First-principles data

## O8Ti2VW (C222, #21)
SCAN results
average DOS within approximately ±0.4 eV of the Fermi level: 0.337 states/eV per atom
spin polarization near the Fermi level: 53.69 %
maximum site-projected spin moment: 1.971 Bohr magnetons

## Nb3Ir (Pm-3n)
TPSS results
average DOS within approximately ±0.2 eV of the Fermi level: 0.654 states/eV per atom

## Al2As2GaP (P3m1, #156)
HSE06 hybrid DFT results
theoretical E_gap: 2.00 eV

## NiRhCuAl (F-43m)
MACE-MPA-0 (machine-learned potential) results
lowest zone-centre optic mode frequency (negative when imaginary): 141.0 cm^-1

## O4SiSn (Cmmm, #65), under biaxial strain of -4.5% in the (100) plane
rigid-ion Morse (force field) results
remark: without LO-TO splitting
highest-frequency Γ mode without LO–TO splitting: 1038 cm^-1

## H8K2SiZn (P3m1, #156)
r2SCAN+D3(BJ) results
density: 1.454 g/cm^3
nearest-neighbor distance averaged over all atoms: 1.729 Å
cell length a: 5.725 Å
unit-cell parameter c: 7.235 Å
average K-site bond length (first coordination sphere): 2.819 Å

## AsGaInP (R3m, #160), under biaxial strain of +2.4% in the (0001) plane
PET-MAD-S 1.6 (machine-learned potential) results
volume per atom: 25.1 Å³ per atom

## Li2AgNbO4 (P-6m2)
DFT (PBE) results
volume per atom: 13.4 Å³ per atom